DFT results

Formula & Symmetry & System & Theory & Remark & Result \\
\hline
a shorted capacitor of polar (Pca21) Hf0.5Zr0.5O2 (001) between Ti-ended TiN(111) electrodes & - & 8 cation planes thick, ordered alloy, rock-salt TiN strained to fit the film, abrupt single-domain model, polarization counted from cubic fluorite, with 1/2 O removed and 1/2 N added for each outermost cation at its top interface, polarized toward the top interface, planes counted from the interface that the polarization points away from & r²SCAN+rVV10 & not checked against measurements; the film became distorted at an interface & mean Bader charge per cation in cation plane 7 2.54 e; mean Bader charge per cation in cation plane 8 2.00 e \\
the aqueous cleavage of the Si-Si bond of SiH(OH)-Si on an edge of a ten-atom cage cut from silicon and capped with H, as on a (100) face (a cluster model of silicon) by acid hydrolysis with H3O⁺ & - & 3 further explicit waters, etchant at 1 mol/L, direct path with no adduct & ωB97M-V/SMD//B3LYP-D4 & this method missed its lab check; probably too high, as the hydronium must stay beside the bond & G(reactant complex) − G(separated reactants) at 25 °C 29.4 kJ/mol; Gibbs energy change ΔG at 25 °C on going from the separate reactants to the first transition state (in which Si–O forms, Si–Si breaks and H is transferred) 132.4 kJ/mol; ΔG of the intermediate vs. separated reactants (bond broken, new group bound to the center, 25 °C) 128.1 kJ/mol; ΔG of the product complex vs. separated reactants (25 °C) -30.7 kJ/mol \\
BAs (F-43m) with Sn on 1.56% of the B sites (5.7×10²⁰ cm⁻³) & - & periodic array of neutral dopants, at the undoped r2SCAN lattice, no spin-orbit coupling & LAK on r²SCAN geometries & not checked against measurements & Fermi velocity relative to that of the undoped band, corrected for supercell zone folding 0.99; spectral weight retained by the unfolded band at E_F 76 %; contribution of tin orbitals to the band on the Fermi surface (FS) 5.6 %; fraction of the band on the replaced host atom prior to doping, at the Fermi surface 0.7 % \\
reaction cyclo[C(CH2)CHCCHCH]* → cyclo[C(CH2)CCCHCH]* + H* on Al-terminated D023-ZrAl3(110) & - & - & optB88-vdW//rev-vdW-DF2 & the same calculation in rev-vdW-DF2 missed its lab check & intrinsic activation energy of the surface step, from the adsorbed reactant 0.82 eV \\
non-crystalline In-Ga oxide of metal composition In:Ga = 2:1 & - & O atom (bonded to 4 In; 2.41 Å from the defect) at an O vacancy holding one H (charge +1; as H on metal; the missing O was bonded to 4 In; nearest metals In at 2.0 Å, In at 2.3 Å, In at 2.4 Å, In at 2.5 Å and In at 3.3 Å) & DFT-r2SCAN & not checked against measurements; a learned potential made the glass; includes a lasting rearrangement of the glass; without the cell's charged background, about 0.2 eV higher per unit of positive charge; with the core hole its sign may differ & initial-state O 1s binding energy relative to the average for oxygen in the defect-free film -0.09 eV; O 1s BE shift (initial state only, same atom, defective minus pristine) -0.21 eV \\
a shorted capacitor of wurtzite Al0.67Sc0.33N (0001) between Mo(110) electrodes & - & 8 cation planes thick, ordered alloy with zigzag chains of the rarer cation, bcc Mo strained to fit the film, abrupt single-domain model, with Al in place of the metal of the electrode's first plane at its top interface, polarized away from the top interface & r²SCAN+rVV10 & not checked against measurements & mean out-of-plane polar shift between the cation and anion sublattices in the bulk 0.50 angstrom \\
WC & P-6m2 & Hf migration by the vacancy mechanism, on W's site, paired with a vacancy of W, rich limits set by the pure elements or spontaneous vacancies, ignoring other compounds & PBEsol on r²SCAN geometries & the same calculation in r2SCAN missed its lab check; may not be converged with the cell's size; diffusion in real samples may be far faster & W-rich activation energy for diffusion via equilibrium vacancies 10.20 eV; C-rich activation energy for diffusion via equilibrium vacancies 9.71 eV \\
a-SiOₓ (x = 1.75, Si40O70 model) & - & reaction Si-Si + HCl → Si-Cl + H-Si of one molecule with one Si-Si bond, single site chosen for a low-energy TS: bond length 2.35 Å, Si under attack bound to 3 O and 1 Si, departing Si bound to 3 O and 1 Si with angles of 105°, 112° and 116° to that bond & r²SCAN on r²SCAN+rVV10 geometries & barely checked against measurements; the glass is a bond-switching model; other bonds change too; probably about 0.2 eV too low, to judge by coupled cluster on molecules & relative TS energy ΔE_TS (w.r.t. the gas-phase reactant and guest-free glass) 1.19 eV; reaction barrier measured from the molecule's most stable state beside the bond 1.42 eV \\
H_i near the interfaces of the ZrO2/SiO2/Si(001) stack & - & in amorphous ZrO2, 2.0 Å away from interface 3, the second interface between SiO2 and ZrO2, in charge state +1 bonded to 1 O, in charge state -1 to 2 Zr & DFT-HSE06 & one site in one model; its depth differs with its charge & M_tot (spin) for charge state -1 0.00 μ_B; minimum bond length at the H atom (H–Zr bond), charge state -1 1.992 angstrom; IAO-based partial atomic charge on H at total charge -1 -0.36 e \\
AlI4 adsorbed on Al/Cu-terminated θ-CuAl2(101) & - & - & rev-vdW-DF2 & this method missed its lab check & formation energy relative to Al(s), HI(g) and H2(g) -5.49 eV \\
ordered Hf0.5Zr0.5O2 & Pc & gallium-on-hafnium substitution neighboring a vacancy on the oxygen sublattice, O site, CN = 2 Hf + 1 Zr, ⟨d⟩ = 2.11 Å, M = 1 μB (q = 0) and 0 μB (q = -1) & DD-r²SCAN & one charge is never the lowest (negative U) & (0/−) charge transition level above the VBM 3.79 eV; (0/−) charge transition level below the CBM 2.54 eV \\
C on Si's site near the interface of SiO2 on Si0.75Ge0.25(001) strained to Si & - & at a depth of 3.5 Å in the Si0.75Ge0.25 from interface 1 & HISS & one site in one model; shallow levels aren't counted & defect charge q stable over the whole Si0.75Ge0.25 bandgap 0.00 e \\
interfacial Ge in the Mo(110)/Ti-TiN(111) coincidence interface (Ti-terminated TiN) & - & A = 0.98 nm² per solute, coincidence lattice of 14:13 surface meshes, azimuthal rotation 0.8°, TiN strained by 0.2% and -2.7% & RPBE & not checked against measurements; an idealized interface, with no sites tried inside the TiN & impurity segregation energy from substitutional solution in bulk molybdenum, energetically most favourable site (negative if bound) -0.58 eV \\
Ru(0001), with a quarter layer of O in hcp hollows (2×2) & - & band of the antisymmetric Ru-C stretch of CH bonded to two C and Ru (the lower in wavenumber of 2 such; 3 modes per cell) at the reacting site after the step RuCp2 → C10H9Ru* + H* (RuCp2 dissociates at a C-H bond of a ring), 1.0 nm² cell & r²SCAN+rVV10 & such values missed their lab check in r2SCAN+rVV10; the product may have lower forms & min. harmonic freq. in the band 375 cm^-1; highest harmonic frequency in the band 410 cm^-1 \\
α-GaN & - & interstitial tantalum atom, net magnetization 0 μB (q = +5), 1 μB (q = +4) & DFT-r2SCAN & the same atoms are lower as another defect; an unsure charge correction; such barriers missed their lab check, and real ones can be far lower & Marcus electron-capture barrier, q = +5 0.76 eV; classical barrier for hole capture at charge state +4 (configuration-coordinate diagram) 0.11 eV; activation barrier for capture of a hole at charge +4, Marcus model 0.11 eV \\
atom of chlorine bound to the aluminum-terminated (110) face of Al3Ta already covered with 2.9 iodine atoms per square nanometer & - & slab area 1.4 × 10⁻¹⁴ cm² per cell & rev-vdW-DF2 & - & sum of net atomic Bader charges over the adsorbate -0.87 e; ΔWF on adsorption 0.09 eV; highest harmonic vibrational frequency of the adsorbate 230 cm^-1 \\
rutile SnO2 & P42/mnm & Co on Sn's site, charge -1, spin 2, about D2h symmetry, nucleus: Co with 6 O at 2.01 to 2.04 Å, part of the defect and with the most spin & r²SCAN on HSE06 geometries & not checked against measurements & cobalt-59 electric quadrupole coupling constant eQV_zz/h 192 MHz \\
AbBcBbA BcCaCcB → AbBcBbA CaAbAaC interlayer slide in parallel bilayer WSi2N4 & - & under a normal load of 2 GPa, stacking sequence read from the bottom, uppercase = anion & r²SCAN+rVV10 & not checked against measurements & a (constrained to the monolayer lattice constant a_ML) 2.895 angstrom; change in electrostatic potential difference across the slab (vacuum above minus vacuum below) -384.8 mV; switchable 2D polarisation (half the magnitude of the change in vertical dipole per unit area) 1.704 pC/m; barrier to relative in-plane translation of the layers 19.69 meV per unit cell; barrier height per unit area along the sliding path 2.713 meV Å⁻²; critical shear stress for interlayer sliding 811 MPa \\
Si–Si bond oxidation by H2O2 in the presence of NH3 in water (SiH(SiH3)F-SiH3 cluster model of Si) & - & stepwise oxidation by 1 molar preassociated etchant with 3 added explicit waters & LC-ωPBE-D3(BJ)/SMD//B3LYP-D4 & this method missed its lab check & G(reactant complex) − G(separated reactants) at 25 °C 20.4 kJ/mol; Gibbs energy of the addition intermediate at 25 °C measured from the isolated reactants 5.6 kJ/mol; G(TS2) − G(separated reactants) at 25 °C (TS2: Si–O formation, Si–Si and O–O cleavage, 2 H transfers) 57.9 kJ/mol; ΔG of the product complex vs. separated reactants (25 °C) -511.2 kJ/mol \\
cubic Y2O3 & Ia-3 & N on O's site next to a vacancy of Y, charge 0, spin 1, on the Y site with 6 O at a mean 2.28 Å, about C1 symmetry, nucleus: O with 1 N at 1.26 Å and 2 Y at 2.61 to 2.63 Å, 1.26 Å from the atom with the most spin & PBEsol on HSE06 geometries & - & ¹⁷O isotropic hyperfine coupling constant -9.93 MHz; electron–nuclear dipolar coupling constant T for ¹⁷O (A∥ = A_iso + 2T) 24.1 MHz; quadrupolar coupling constant χ of oxygen-17 -7.47 MHz; N↑ − N↓ in the atom's Voronoi cell 0.564 electrons \\
HCOO* on Cl-precovered Ir(111), 7.8 Cl nm⁻² & - & slab area 1.03 × 10⁻¹⁴ cm² per cell & rev-vdW-DF2 & the search may have missed a lower arrangement of the layer & minimum bond length from adsorbed-species oxygen to surface iridium 2.06 angstrom; O-C bond length of the adsorbed species 1.27 angstrom; C-H bond length of the adsorbed species 1.10 angstrom \\
third transition state in the aqueous cleavage of the Si-Si bond of Si(OH)3-Si(SiH3)3 (a cluster model of silicon) by water & - & 3 further explicit waters, in pure water, associative path; at this point: 2 H transfers & ωB97M-V/SMD//B3LYP-D4 & - & intrinsic atomic orbital partial charge on the central silicon atom 1.94 e; intrinsic atomic orbital (IAO) charge of the departing silicon -0.38 e \\
monoclinic As2Se3 & C2/m & lead-on-arsenic substitution, Wyckoff position 4i, 3-fold coordinated by Se, average bond length 2.47 Å & HSE06 + a hydrogenic model with r²SCAN's band mass & spin-orbit coupling matters here, and is left out; this method missed its lab check & (0/−) charge transition level above the VBM 0.00 eV; (0/−) charge transition level below the CBM 1.02 eV \\
CH2CHO(ads) → CH2CO(ads) + H(ads) on the Pt(111) surface & - & - & RPBE//rev-vdW-DF2 & - & intrinsic activation energy of the surface step, from the adsorbed reactant 0.30 eV \\
HF2⁻-mediated Ti–O bond cleavage in the Ti(OH)3-OSi(OH)3 cluster model of titanium silicate in aqueous solution & - & pathway with the entering group first bound to the metal, at 1 M etchant with 3 more explicit waters & ωB97M-V/SMD//B3LYP-D4 & this method missed its lab check; the metal has fewer neighbors than in many solids, so may react far more easily than its film; the metal may hold too few waters; ωB97M-V's barriers on metals are below measured ones; forms with a further bridge, which can be much lower, were left out & gas-phase ΔE_el part of the activation Gibbs energy at 25 °C 39.2 kJ/mol; solvation contribution to the Gibbs free energy of activation (implicit solvent, 25 °C) 3.1 kJ/mol; ZPE contribution to ΔG‡ at 25 °C -8.1 kJ/mol; finite-temperature enthalpy correction to the Gibbs free energy barrier (without ZPVE) at 25 °C -3.0 kJ/mol; entropic contribution (−TΔS‡) to the Gibbs free energy of activation at 25 °C 3.4 kJ/mol \\
non-crystalline In-Zn oxide of metal composition In:Zn = 2:1 & - & In atom (bonded to 5 O; to 6 O without the defect; 2.41 Å from the defect) at an O vacancy holding one H (charge +1; as H on metal; the missing O was bonded to 3 In; nearest metals In at 2.0 Å, In at 2.3 Å, In at 2.4 Å, In at 3.1 Å and In at 3.2 Å) & DFT-r2SCAN & not checked against measurements; a learned potential made the glass; the structure isn't a minimum in HSE06; without the cell's charged background, about 0.2 eV higher per unit of positive charge; with the core hole its sign may differ & initial-state In 1s binding energy relative to the average for indium in the defect-free film 0.35 eV; In 1s BE shift (initial state only, same atom, defective minus pristine) 0.48 eV \\
monoclinic ZrO2 & P21/c & fluorine-on-oxygen substitution neighboring a strontium-on-zirconium substitution, most stable geometry for each charge state & DD-r²SCAN & not checked against measurements & lowest principal value of the elastic dipole tensor for q = -1, E_F = E_VBM (positive = expansive) 11.3 eV; middle principal elastic dipole moment at charge -1, Fermi level at VBM (sign convention: positive expands the crystal) 15.8 eV; largest eigenvalue of the defect force-dipole tensor at charge -1, with the Fermi level at the valence band edge (positive when the defect expands the lattice) 23.4 eV \\
cubic C & Fd-3m & substitutional molybdenum, q = +2, with off-site relaxation of the molybdenum atom & r²SCAN + T-matrix & not checked against measurements & frequency of the lowest phonon-scattering resonance, sharp or broad, determined from scattering phase shifts 7.6 THz \\
cubic ordered ZnSe0.25S0.75 & P-43m & interstitial aluminum atom, atomically ordered alloy & DFT-r2SCAN & the guest may have taken a host atom's site & nearest-neighbour Al–S distance, charge state +1 2.36 angstrom \\
free-standing (111) slab of polar orthorhombic (Pca21) HfO2 with 6 cation layers & - & polar direction [001], 1×2 periodicity, 2 each of OH⁻/H⁺ adsorbed on the positive/negative surface, 2 Hf-site Al and 1 V_O, all per 90 Å² cell, dopants in the film's center & PBEsol on r²SCAN+rVV10 geometries & not checked against measurements & dopant solution energy with corundum Al2O3 and monoclinic HfO2 as reservoirs 1.496 eV per Al \\
near-interfacial O vacancy in the Al2O3/GaAs(001) heterostructure (As-terminated substrate) & - & 4.7 Å from the upper As-terminated (001) face of GaAs, interface 1, into amorphous Al2O3, 2 Al bonded & DFT-r2SCAN & one site in one model; one charge is only metastable; a lower structure may be missing; the same calculation in HSE06 missed its lab check & E_t − E_v (+2/+1), GaAs -0.50 eV; E_t − E_v (+2/0), GaAs -0.83 eV \\
amorphous In-Ga-Zn oxide (In:Ga:Zn = 5:1:6) & - & O atom (bonded to 1 Ga and 2 Zn; 3.63 Å from the defect) at interstitial H (charge -1; as a hydroxyl; nearest metals Zn at 2.4 Å, Zn at 2.4 Å, In at 2.6 Å, In at 2.7 Å and Ga at 3.1 Å) & LAK on r²SCAN geometries & such values missed their lab check; a learned potential made the glass; it may ionize in a larger cell; metals trap two of the electrons, and in HSE06 such forms are almost never as stable as charge +1 & NQCC C_Q for ¹⁷O 4.06 MHz \\